DFT results

We ran r2SCAN on the (100) face of Al1 Nb5 Sn2 [I4/mcm] (top layer Nb, then Sn) and found that its Δz of surface Nb (positive away from the slab center) is -0.41 Å. When the (010) face of Ca6 S1 Se5 [C2/m] (top layer Ca2Se2, then Ca2SeS) is calculated with r2SCAN+rVV10, the Δz of surface Ca (positive away from the slab center) is -0.18 Å and the Δz of surface Se (positive away from the slab center) is 0.03 Å. When the (001) face of As1 K1 Mn1 [P4/nmm] (top layer K, then As) is calculated with r2SCAN+rVV10 (remark: The ionisation energy lies outside the usual range, so it may be wrong), the Δz of surface K (positive away from the slab center) is 0.01 Å. We ran r2SCAN+rVV10 on the (101) face of stannite-type Cu2HgGeTe4 (top layer half a layer of Hg, then Te) and found that its Δz of surface Hg (positive away from the slab center) is -1.17 Å. We ran r2SCAN+U on the (010) face of F1 Fe1 O3 Te1 [P21/c] (top layer F (out of O2F), then half a layer of Fe, Te, O, O2F, 2 O (out of O2F) and O) and found that its Δz of surface F (positive away from the slab center) is -0.19 Å. When the (101) face of Eu1 Mo2 O8 Tl1 [P4/nnc] (top layer half a layer of Tl, then O) is calculated with r2SCAN, the Δz of surface Tl (positive away from the slab center) is -0.15 Å. We ran r2SCAN on the (10-11) surface of CdGeO3 ilmenite [R-3] (ending in O over Ge) and found that its Δz of surface O (positive away from the slab center) is 0.15 Å. When the (101) face of Ti1 W7 [P4/mmm] (top layer half a layer of TiW, then 2 W) is calculated with r2SCAN, the Δz of surface W (positive away from the slab center) is -0.32 Å and the Δz of surface Ti (positive away from the slab center) is -0.18 Å. When the (001) face of alpha-V2C (top layer V, then C) is calculated with r2SCAN, the Δz of surface V (positive away from the slab center) is -0.40 Å. We ran r2SCAN on the (10-10) face of Ga1 Mg2 [P-62c] (top layer Mg, then Mg and 2 Ga) and found that its Δz of surface Mg (positive away from the slab center) is -0.04 Å. When the (011) surface of BaYAgO3 [P21/m] (ending in Ba over O and AgO) is calculated with r2SCAN, the Δz of surface Ba (positive away from the slab center) is 0.14 Å. When the (100) face of Al1 Cr1 La3 S7 [P21] (top layer La, then LaS2) is calculated with r2SCAN, the Δz of surface La (positive away from the slab center) is -0.43 Å. We ran r2SCAN+rVV10 on the (1-10) face of C8H18Cu3N12O6S2 [P-1] (top layer H (out of HN), then half a layer of H, N (out of HN) and H) and found that its Δz of surface H (positive away from the slab center) is -0.07 Å. We ran r2SCAN on the (210) face of Bi1 Cs1 Nb2 O7 [Pmc21] (top layer half a layer of O, then NbO2) and found that its Δz of surface O (positive away from the slab center) is 0.03 Å. We ran r2SCAN on the (110) surface of Fe2MnSi [Fm-3m] (ending in Fe2MnSi over Fe2MnSi) and found that its Δz of surface Mn (positive away from the slab center) is 0.07 Å, its Δz of surface Fe (positive away from the slab center) is 0.13 Å and its Δz of surface Si (positive away from the slab center) is -0.05 Å. When the (010) face of Cl1 Er1 O3 Se1 [Pnma] (top layer O, then ErSeOCl) is calculated with r2SCAN, the Δz of surface O (positive away from the slab center) is 0.03 Å.